With PBEsol on rescaled r2SCAN geometries, we obtain for the Mn-Cl pair (Mn on Cu's site and Cl on Cu's site) in Cu (space group Fm-3m) (108-site supercell) (remark: the same calculation in r2SCAN missed its lab check on indium's pairs in Cu and Ag) an Eb of the most stable configuration found (Eb > 0 for attraction) of 0.062 eV.

Calculations on the substitutional Ti-S pair (both on Ru sites) in ruthenium (space group P63/mmc) (supercell of 96 sites, relaxed pair distance 2.62 Å, unrelaxed 2.65 Å, 1 shared host neighbour) with PBEsol on rescaled r2SCAN geometries (remark: the same calculation in r2SCAN missed its lab check on indium's pairs in Cu and Ag) yield an Eb (positive if bound) of 0.288 eV.

With RPBE on rescaled r2SCAN geometries, we obtain for the Ti-N pair (Ti on Rh's site and interstitial N) in Rh (space group Fm-3m) (108-site supercell, 2.03 Å apart, sharing 4 host neighbours, N beside 5 Rh) (remark: not checked against measurements; the interaction reaches far, so further shells and periodic images may matter) an Eb (positive if bound) of 0.355 eV.

With r²SCAN, we obtain for the Cu-Cu pair (Cu on Mo's site) in Mo (space group Im-3m) (108-site supercell, 3.24 Å apart, on lattice sites 3.15 Å apart, sharing 4 host neighbours) (remark: this method missed its lab check on indium's pairs in Cu and Ag) an Eb (positive if bound) of -0.043 eV.